Calculated properties

Hf2S2SeTe (space group Pm), free-standing 2D crystal, N = 2 layers | r2SCAN+D3(BJ) | avg. NN distance r_NN 2.610 Å | thickness excluding van der Waals radii 9.830 Å | average interlayer spacing 6.373 Å
La2SbO2 (101) surface (space group I4/mmm), 3.8-Å-thick slab | DFT (r2SCAN) (remark: doubtful: the cells may differ in a second way, such as a distortion that only some of them made, so their differences needn't come from the stated change) | surface energy per unit area 0.8 J/m²